{"formula": "aluminum at the coincidence-lattice interface of copper (111) with the nitrogen-terminated (111) face of TiN", "case": "most stable site, one solute atom per 0.66 nm², matched at 4:3 surface cells, rotated by 30°, TiN strained by -2.4% and -2.4%", "xc": "r2SCAN", "remark": "an idealized interface, with no sites tried inside the TiN", "shortest Al-N distance from the solute [Å]": 1.95, "shortest Al-Cu distance from the solute [Å]": 2.55, "Bader charge of the Al solute [e]": 2.07, "Hirshfeld magnetic moment of the Al solute [μB]": 0.00, "Voronoi volume of the Al solute [Å³]": 10.7}
{"formula": "Al substituting for Co at the coincidence interface of Si-terminated CoSi2(111) with N-terminated WC-type TaN(0001)", "case": "most stable site, one solute atom per 0.86 nm², matched at 7:12 surface cells, rotated by 10.9°, TaN strained by -2.2% and -2.2%", "xc": "r2SCAN", "remark": "an idealized interface, with no sites tried inside the TaN; a lower structure may exist; the clean interface may be only metastable", "shortest Al-N distance from the solute [Å]": 1.90, "shortest Al-Si distance from the solute [Å]": 2.54, "Bader charge of the Al solute [e]": 2.15, "Hirshfeld magnetic moment of the Al solute [μB]": 0.00, "Voronoi volume of the Al solute [Å³]": 12.0}